We ran r2SCAN shifted to the HSE06 gap on Sr₂ZrSnO₆ (P2₁/c, no. 14) and found that its direct optical absorption onset E_onset at 1 μm⁻¹ is 6.36 eV, its theoretical E_onset − Eg is 0.43 eV, its direct optical absorption onset E_onset at 10 μm⁻¹ is 6.68 eV, its linear absorption coefficient (direct transitions, 589 nm) is 0.00 per μm and its limiting efficiency of a 0.5-micrometre-thick solar cell based on the direct absorption spectrum is 0.0 %.
When Tl₂Te₂Se₃ (C2/m, no. 12) is calculated with r2SCAN+rVV10, the mean interband ε″ (800–2500 nm) is 4.1.
We ran r2SCAN on FeRh₅Al₆ (Immm, no. 71) and found that its EFG tensor eigenvalue Vzz for Fe is -0.95 ×10²¹ V/m² and its Fe-site field-gradient asymmetry parameter is 0.18.
When YMn₂Ga₅ (I4/mmm, no. 139) is calculated with r2SCAN, the electron occupation of the 4p subshell per gallium atom is 2.1 and the Ga 4p-band center vs. EF (occupied states) is -3.42 eV.
When BaCu₂Te₂ (I4/mmm, no. 139) is calculated with r2SCAN+rVV10, the theoretical Eg^dir (with SOC) is 0.19 eV.
When TaVGaC (P6₃mc, no. 186) is calculated with r2SCAN, the EFG tensor eigenvalue Vzz for C is 0.20 ×10²¹ V/m² and the C-site field-gradient asymmetry parameter is 0.00.
When KLi₂Au₂As₂ (R-3m, no. 166) is calculated with r2SCAN, the average QTAIM charge of K is 0.80 e, the average QTAIM charge of Li is 0.87 e, the average QTAIM charge of Au is -0.64 e and the average QTAIM charge of As is -0.63 e.
When Ca₃Pd₂Au₇ (R-3m, no. 166) is calculated with r2SCAN, the g(EF) is 0.33 per eV per atom.
When SrPt₂Au₁₀ (Fmmm, no. 69) is calculated with r2SCAN, the plasma frequency is 4.56 eV, the r.m.s. Fermi speed is 7.37 ×10⁵ m/s, the ρλ is 18.4 ×10⁻¹⁶ Ω m², the minimum plasma energy ħω_p is 3.89 eV, the plasma frequency along the direction where it is highest is 4.98 eV and the resistivity scaling figure of merit ρλ for the best axis is 15.7 ×10⁻¹⁶ Ω m².
When C₁₃H₁₄N₂O₄S₂ (P2₁, no. 4) is calculated with r2SCAN+rVV10, the me*[010] is 2.0 m0 and the me* along c is 8.6 m0.
When BaHf₄N₆ (Cmcm, no. 63) is calculated with HSE06, the theoretical energy gap is 1.25 eV.
We ran r2SCAN+rVV10 shifted to the HSE06 gap on ordered Hg₀.₅Cd₀.₅Te (Cm, no. 8) and found that its long-wavelength refractive index is 3.03, its ε∞ is 9.16, its optical constant n at 589 nm is 3.21, its Δn (long-wavelength limit) is 0.022, its double refraction for 589 nm light is 0.045 and its direct optical absorption onset E_onset at 1 μm⁻¹ is 0.78 eV.
We ran r2SCAN on La3Zn4Si4 (Immm) and found that its elastic stiffness constant C44 is 70.8 GPa, its elastic stiffness constant C55 is 75.2 GPa and its elastic stiffness constant C66 is 63.3 GPa.
We ran r2SCAN+U on Mo₃(PO₄)₄ (P2₁/c, no. 14) and found that its magnetization M is 0.26 μB per atom.
We ran r2SCAN on LaNiIr₂ (R-3m, no. 166) and found that its elastic stiffness constant C11 is 289 GPa, its elastic stiffness constant C12 is 168 GPa, its elastic stiffness constant C13 is 121 GPa, its elastic stiffness constant C33 is 273 GPa, its elastic stiffness constant C44 is 62.0 GPa and its elastic stiffness constant C14 is 9.0 GPa.
When Mg₄Ag₁₅Al (P4/mmm, no. 123) is calculated with r2SCAN, the minimum Ag–Ag interatomic distance is 2.85 Å, the shortest Ag–Al bond length is 2.85 Å and the shortest Mg–Ag bond length is 2.90 Å.